Computed values

Q: What does DFT (r2SCAN) give for Gd2Cu2In (P4/mbm, No. 127)?
A: The theoretical density is 8.56 g/cm3, the energy relative to competing phases is -22 meV/atom, the energy of cohesion is 4.03 eV per atom and the DOS at EF is 0.48 per eV per atom.